Simulation summary

Formula; Symmetry; Method; Remark; ΔEf [eV/atom]; experiment
Mg2Ba2AsPO; Cmcm, no. 63; LDA; doubtful: it includes the strain energy of another functional's geometry; -1.65; -
Au2BaF12; P-4m2, no. 115; PET-MAD-S 1.6+D3(BJ) (machine-learned potential); -; -1.71; -
V4N3; I4/mmm, no. 139; PBEsol; -; -1.17; -
AuAsS4; P-1; TM; doubtful: it includes the strain energy of another functional's geometry; -0.01; -
ordered ZnAl0.75In0.25NO; P1, no. 1; PBEsol; -; -1.34; -
Ti2PdSi2; P4/mbm; r2SCAN+SOC; -; -0.81; -
Ti3Ir2NiGaSi2; Amm2; r2SCAN+rVV10; -; -0.82; -
MgPtNiAl; F-43m; PBEsol; -; -0.68; -
ordered BeMg0.5Zn2.5S4; Amm2, no. 38; SOGGA11; -; -0.80; -
ordered Cd0.8Zn0.2Se0.4S0.6; P1, no. 1; PBEsol; -; -0.62; -
β′-MoO3; -; r2SCAN; -; -2.07; MoO3 (Pnma): formation enthalpy = -1.913 eV/atom (291 K)
GaB5N6; P-62m, no. 189; PET-OMat-S (machine-learned potential); doubtful: it includes the strain energy of another functional's geometry; -0.97; -
TiSc2B6; P6/mmm, no. 191; HSE06; doubtful: it includes the strain energy of another functional's geometry; -0.98; -
Cd5S4Se; R-3m; vdW-DF; doubtful: it includes the strain energy of another functional's geometry; -0.61; -
Ti2RuPtBi2; I-42d; LDA; doubtful: it includes the strain energy of another functional's geometry; -0.35; -
YMoN3; Ama2; HSE06; -; -0.93; -
W12MoNb2Ta; Fmmm, no. 69; PET-OMat-S (machine-learned potential); -; -0.05; -
Co3Si4; C2/m, no. 12; LDA; doubtful: it includes the strain energy of another functional's geometry; -0.48; -
Ca2Sn2Se3S; I4/mmm; PET-MAD-S 1.6+D3(BJ) (machine-learned potential); -; -1.42; -
W4C3Si; P63/mmc, no. 194; HSE06; -; 0.24; -
ordered Ta1.5Nb2.5N3; Amm2, no. 38; vdW-DF-cx; doubtful: it includes the strain energy of another functional's geometry; -1.33; -
Ni2YGe; P63/mmc, no. 194; r2SCAN; -; -0.61; -
RuTaSi; Pnma, no. 62; r2SCAN+SOC; doubtful: it includes the strain energy of another functional's geometry; -0.71; -
AlMnCr; I4mm, no. 107; PBEsol; -; -0.24; -
IrBa3O7; P4/mbm, no. 127; LDA; doubtful: it includes the strain energy of another functional's geometry; -2.27; -
Al4CdSb3AsSe; Pm, no. 6; MACE-MPA-0 (machine-learned potential); -; -0.31; -
Ta5TiGe3; R3, no. 146; optB88-vdW; doubtful: it includes the strain energy of another functional's geometry; 0.07; -
MgSnGe2O6; R3; r2SCAN+rVV10; -; -1.91; -
In3Au2Sb; P-4m2, no. 115; PBEsol; -; -0.18; -
IrRh2Al4; Cmmm; OFR2; -; -0.90; -
Nb5Ta4Ti; P4/mmm, no. 123; PET-OMat-S (machine-learned potential); -; 0.02; -
Mg8Ag6AlGa; I4/mmm; r2SCAN; -; -0.16; -